First-principles data

- amorphous InGaZnO4 with 6.9 OH/nm², band of the O-H stretch of hydrogen-bonded OH bonded to two Zn (one mode per cell) at the reacting site before the step O-H* + O-AlMe2* → (O)2AlMe* + CH4 (earlier: AlMe3 monomer binds at O-H and loses Me as CH4), simulation cell of 1.2 nm²: r2SCAN+rVV10 (remark: not checked against measurements; one small patch, and a learned potential made the glass; noisy force constants) IR intensity per cell with the field normal to the surface 24 km/mol